{"compound": "TiNiAs", "space_group": "Pnma", "system": "neutral Ti vacancy, Ti-rich", "method": "r2SCAN meta-GGA", "defect formation energy [eV]": 1.6}
{"compound": "MgHg2Cd2Se5", "space_group": "I-4m2", "system": "neutral Se vacancy, Wyckoff 2c, x = 0, y = 0.5, z = 0.25, selenium-rich", "method": "r²SCAN+rVV10", "defect formation energy [eV]": 1.5}
{"compound": "CrB-type CaSi", "space_group": "Cmcm", "system": "neutral Ca vacancy, at the Ca-rich extreme", "method": "r2SCAN meta-GGA", "defect formation energy [eV]": 2.2}
{"compound": "Mg2TiIr5B2", "space_group": "P4/mbm", "system": "neutral Ti vacancy, at the Ti-rich extreme", "method": "r2SCAN meta-GGA", "defect formation energy [eV]": 4.2}